{"compound": "wurtzite GaN", "space_group": "P63mc, No. 186", "system": "fluorine at an interstitial site next to the gallium vacancy (F_i–V_Ga), charge -1, spin 1/2, about C1 symmetry, nucleus: Ga with 4 N at 1.92 to 1.96 Å, 1.92 Å from the atom with the most spin", "method": "DD-PBE0 on HSE06 geometries", "remark": "the isotropic part lacks core polarization", "gallium-69 contact hyperfine constant [MHz]": -99.0, "dipolar hyperfine coupling T(⁶⁹Ga) (A∥ = A_iso + 2T) [MHz]": 1.18}
{"compound": "interstitial C near the interface of SiO2 on the polar faces of 4H-SiC", "system": "4.5 Å into the amorphous SiO2 from interface 2, the C face, (000-1), of 4H-SiC against SiO2, bonded to 1 O + 1 Si at charge +2, bonded to 1 O + 2 Si at charge -2, Fermi level at the VBM of 4H-SiC, against graphite", "method": "HISS", "remark": "one site in one model; includes a wider rearrangement of the stack; not checked against measurements", "formation energy of the defect with charge q = +1 [eV]": 3.89, "formation energy of the defect with charge q = 0 [eV]": 4.56}
{"compound": "NH2 on Mo(321)", "method": "r2SCAN+rVV10//rev-vdW-DF2", "remark": "the same calculation in rev-vdW-DF2 missed its lab check", "formation energy with NH3(g) and H2(g) as reference states [eV]": -1.87}
{"compound": "amorphous SiBCN containing 8 atomic percent hydrogen (modeled as Si28B24N54C8H10)", "system": "reaction Si-C + NH3 → Si-NH2 + H-C of one molecule with one Si-C bond, mean over 3 typical bonds", "method": "PBE0-D3(BJ) on r2SCAN+rVV10 geometries", "remark": "the same calculation in r2SCAN+rVV10 missed its lab check on reaction energies; the glass is a bond-switching model; this glass's gap and easiest reactions may be those of defects; many such bonds gave no path; at some sites the attacked bond doesn't fully break", "energy change on reaction, starting from the free gas and the gas-free glass (negative when favoured) [eV]": 2.99}
{"compound": "reaction TiBr4(g) + 2 SiHCl3(g) + 2 H2(g) → TiSi(s) + SiCl4(g) + 4 HBr(g) + 2 HCl(g)", "method": "RPBE//rev-vdW-DF2", "remark": "this method missed its lab check, putting depositions too far uphill", "reaction energy (electronic) [eV]": 4.80, "Gibbs reaction energy at 200 °C, all gases at 1 bar each [eV]": 3.53, "Gibbs reaction energy at 300 °C, all gases at 1 bar each [eV]": 3.28, "Gibbs reaction energy at 400 °C, all gases at 1 bar each [eV]": 3.04}
{"compound": "rhombohedral BaTiO3", "space_group": "R3m, No. 160", "system": "argon at an interstitial site (Ar_i)", "method": "r2SCAN with HSE06 band edges", "remark": "the carriers may be the host's own; a lower state may be missing; a charge may not be stable", "upper limit of the stable charge-state range [e]": 4}
{"compound": "amorphous HfO2/amorphous SiO2 heterostructure", "system": "O atom (bonded to 2 Si at 1.64 to 1.81 Å and 1 Hf at 2.21 Å; 2.2 Å from the defect's centre; 1.8 Å into the amorphous SiO2 from the interface) at interstitial H (charge -1; 0.9 Å into the amorphous SiO2 from the interface) in a stack", "method": "PBEsol ΔSCF on HSE06 geometries", "remark": "atoms' shifts narrowly missed their lab check; one small model of the interface", "change in the same atom's O 1s binding energy on introducing the defect [eV]": 1.28, "O 1s core-level shift in the initial-state approximation, with respect to the same atom in the absence of the defect [eV]": 1.13, "final-state contribution to the O 1s core-level shift relative to the same atom without the defect [eV]": 0.15}
{"compound": "β-Si3N4(0001) with 6.0 NH2 and 6.0 NH per nm²", "system": "reaction N-H* + AlMe2(OiPr) → N-AlMe(OiPr)* + CH4 (first ligand exchange), 1.50 nm² cell", "method": "ωB97M-V//r2SCAN+rVV10 with a CCSD(T) cluster correction", "remark": "r2SCAN+rVV10 missed its lab check on barriers", "E_a from the adsorbed state [eV]": 1.58, "ΔE‡ measured from the infinitely separated reactants [eV]": -0.26, "E_a,rev (from adsorbed products) [eV]": 1.46}
{"compound": "monoclinic HfO2", "system": "substitutional tin impurity at the hafnium site (Sn_Hf), neutral, 1e20 defects/cm³", "method": "r2SCAN + T-matrix and Boltzmann transport", "remark": "this method missed its lab check; the host's anharmonic force constants fit less well than usual", "average inverse relaxation time for phonon-defect scattering at 1.5 THz [ns⁻¹]": 1.4, "average inverse relaxation time for phonon-defect scattering at 2 THz [ns⁻¹]": 4.8, "average inverse relaxation time for phonon-defect scattering at 3 THz [ns⁻¹]": 13, "average inverse relaxation time for phonon-defect scattering at 4 THz [ns⁻¹]": 21, "average inverse relaxation time for phonon-defect scattering at 6 THz [ns⁻¹]": 24, "average inverse relaxation time for phonon-defect scattering at 8 THz [ns⁻¹]": 34}
{"compound": "bare NiAl(110) surface", "system": "C atom (bonded to 2 H and 2 C; one of 2 alike) of intact adsorbed BuSH, coverage 1.08 per nm²", "method": "r2SCAN ΔSCF on r2SCAN+rVV10 geometries", "remark": "not checked against measurements", "initial-state part of the C 1s shift (relative to C bonded to 2 H and 2 C in gaseous BuSH, 1.52 and 1.53 Å from its heavy neighbours, after adding the adsorbate-free surface's work function) [eV]": 0.83}
{"compound": "neutral complex [Co(CH2N5)(OH)(H2O)3] in water", "system": "trigonal bipyramidal, quartet, ligand bound by 1 ring N; ligand, in any protonation state: 5-aminotetrazolate", "method": "ωB97M-V/SMD//B3LYP-D4 with no outer waters", "net atomic charge of cobalt from intrinsic atomic orbitals [e]": 1.37, "intrinsic atomic orbital charge on the 5-aminotetrazolate ligand [e]": -0.74, "average IAO charge per water ligand [e]": 0.04, "IAO charge on the hydroxide ligand [e]": -0.76, "intrinsic atomic orbital (IAO) charge of the most positive hydrogen [e]": 0.438, "spin population on Co": 2.75}
{"compound": "interfacial Bi in the Cu(111)/two-layer graphene coincidence supercell", "system": "one solute atom per 0.66 nm², matched at 12:13 surface cells, rotated by 16.1°, graphene strained by -1.5% and -1.5%", "method": "r2SCAN+rVV10", "remark": "not checked against measurements; an idealized interface, with no sites tried inside the graphene", "free-surface segregation energy from a substitutional site in bulk Cu (negative if bound) (solute on the graphene fracture surface) [eV]": 0.50}